Simulation summary

Within r²SCAN50, HfZrSeO₅ (Pm) (under uniaxial strain of -1% in the [010] direction) is found to have a theoretical band gap of 4.42 eV. Ag₄AlGaB₂S₈ (C2) was studied in MACE-MPA-0 (machine-learned potential), where its energy of formation equals -0.43 eV per atom.